Simulation summary

Within r2SCAN+U, YTi2O5 (Pmmn) is found to have a spin polarisation of the current of 100 %.

Ag3Te2Se4 (C2/m) was studied in r2SCAN+rVV10, where its 4d orbital population per Ag atom (occupied states) equals 9.7, its band center ε_4d − EF of occupied Ag states equals -4.03 eV, its 5s orbital population per Te atom (occupied states) equals 1.9, its band center ε_5s − EF of occupied Te states equals -11.39 eV, its 5p orbital population per Te atom (occupied states) equals 3.7 and its band center ε_5p − EF of occupied Te states equals -3.31 eV.

Within r2SCAN, Ga2Ni4Sc (Fmmm) is found to have an interband imaginary permittivity ε″ at 3 eV of 14 and an interband imaginary permittivity ε″ at 5 eV of 7.4.

C14H18N12O8Zn (P-1) was studied in r2SCAN+SOC, where its valence-band spin-splitting energy equals 0.00 meV, its linear-in-k valence-band spin-splitting parameter equals 0.00 eV Å, its conduction-band spin splitting equals 0.00 meV and its spin-splitting strength α in the conduction band equals 0.00 eV Å.

Within r2SCAN, BiAl2Ga4 (C2/m) is found to have a reflectance at a wavelength of 450 nm of 85 %, a reflectance at a wavelength of 550 nm of 85 %, a reflectance at a wavelength of 633 nm of 86 % and a reflectance at a wavelength of 650 nm of 86 %.

RhPtTe6 (R-3) was studied in r2SCAN+rVV10, where its absorption cross section per particle volume (C_abs/V) for a small sphere immersed in water, 400 to 700 nm equals 11 μm²/μm³ and its absorption cross section per particle volume (C_abs/V) for a small sphere immersed in water, 700 to 1350 nm equals 3.3 μm²/μm³.

Within r2SCAN+rVV10, ScLuO2I2 (C2/m) is found to have a density-of-states mass md* for holes of 3.4 m_e, a NV (300 K) of 1.6e+20 cm⁻³ and an energy separation between the two highest valence bands of 0.00 eV.

LaPdAu2 (Cmcm) was studied in r2SCAN, where its optical dielectric constant (real part, 633 nm) equals 0.89 and its ε2 at 633 nm equals 16.

CuCaSbSe3 (P21/m) was studied in r2SCAN, where its average Bader volume of Ca equals 14.4 Å^3, its average Bader volume of Cu equals 13.7 Å^3, its average Bader volume of Sb equals 21.4 Å^3 and its average Bader volume of Se equals 32.1 Å^3.

Within HSE06, VCr2I6 (C2/m) is found to have a calculated bandgap energy of 1.65 eV.

YbRbSb (P4/nmm) was studied in r2SCAN+rVV10, where its energy above the hull (EAH) equals 0.0 meV atom⁻¹, its cohesive energy equals 2.88 eV/atom, its mass density equals 5.35 g cm⁻³ and its spin-orbit-corrected formation energy per atom equals -0.899 eV/atom.

Within r2SCAN, PtCa2 (Fm-3m) is found to have an optical dielectric constant (real part, 633 nm) of -10 and an ε2 at 633 nm of 17.

Within r2SCAN, GdZnTl (P63/mmc) is found to have an optical dielectric constant (real part, 633 nm) of 0.37 and an ε2 at 633 nm of 23.

MnNbTi3 (C2/m) was studied in r2SCAN, where its volume per atom equals 15.8 Å^3/atom.

Y6Te5S (C2/m) was studied in HSE06, where its calculated SOC-corrected band gap equals 0.00 eV.

Within r2SCAN, Bi5CuS8 (C2) is found to have a stiffness coefficient c44 of 14.2 GPa, a stiffness coefficient c55 of 25.1 GPa, a stiffness coefficient c66 of 36.4 GPa, a stiffness coefficient c15 of -7.5 GPa, a stiffness coefficient c25 of -3.5 GPa and a stiffness coefficient c35 of -4.6 GPa.

AuRhY2 (P4/mmm) was studied in r2SCAN (remark: metallic, and in good metals electrons carry most of the heat), where its Pugh ratio (K/G) equals 3.20, its longitudinal acoustic velocity equals 3.99 km/s, its shear sound velocity equals 1.87 km/s, its average sound velocity equals 2.11 km/s, its ΘD equals 226 K and its theoretical minimum κL equals 0.56 W/(m K).

Hg4MgSc2Li (R-3m) was studied in r2SCAN, where its density of states at the Fermi level with spin-orbit coupling equals 0.39 per eV per atom.

Within r2SCAN, Y4RuPd3 (P4/mmm) is found to have a ρ × λ (worst axis) of 16.0 ×10⁻¹⁶ Ω m².

Within r2SCAN+U+rVV10, TlMoHBr6 (C2) is found to have a zz component of the H electric-field-gradient tensor in its principal axis system of 0.51 ×10²¹ V/m², an EFG asymmetry parameter η at the H site of 0.17, a H quadrupolar coupling magnitude of 0.035 MHz and a highest nuclear quadrupole resonance frequency of hydrogen of 0.028 MHz.

Within r2SCAN, Al9Ni3Mg (C2/m) is found to have a L* (CIELAB colour) of 85, a CIELAB a* (+ red, − green) of 0.00, a b* of 0.00 and a C* (CIELAB color) of 0.00.

Within r2SCAN, SrGa2O4 (strontium gallate) (I-42d) is found to have a modulus of rigidity (G) of 40.5 GPa, an elastic modulus of 107 GPa, a Poisson's ratio ν of 0.33, a mass density of 5.16 g cm⁻³, an inverse volume compressibility of 102 GPa and a universal anisotropy index A^U of 0.12.

Within r2SCAN, ordered CaSn0.5Ge0.5N2 (Pmn21) is found to have a volume per atom of 15.2 Å^3/atom.

ordered K0.5Na0.5CeSe2 (P2/m) was studied in r2SCAN+rVV10, where its shortest Ce–Se bond length equals 2.97 Å, its shortest Na–Se bond length equals 3.18 Å and its shortest K–Se bond length equals 3.21 Å.